Simulation summary

crystal; symmetry; case; theory; remark; result
MnNi3Al2; P4/mmm; Fe substituting for Ni (next to 8 Al), 1 in 12; DFT (PBEsol); -; "density of electronic states g(E) within roughly 0.4 eV on either side of the Fermi level 0.586 states/eV per atom; spin polarization near the Fermi level -16.69 %; total spin magnetic moment of the cell 18.2 μB; highest spin moment of any atom 3.342 μB"
KLaSiCO6; Pmn21; -; SevenNet-0 (machine-learned potential); doubtful: the cell and its end members may not have kept one structure; mixing energy relative to KLaC₂O₆ and KLaSi₂O₆ in the Pmn21 structure 5.502 meV atom⁻¹
CuZrSiAs; P4/nmm, No. 129; V_{Cu}[0] defect, 32-atom supercell, referenced to the pure elements; PET-OMat-S (machine-learned potential); -; formation energy 0.13 eV
ZnCdTe₂; R3m, No. 160; Sb_{Cd} defect, on 1 of 7 sublattice sites; DFT (PBE); -; "cell length a 4.511 Å; lattice parameter c 22.76 Å; average of the 4 shortest interatomic distances from the doping site 3.004 Å; change in cell volume per atom 1.954 %"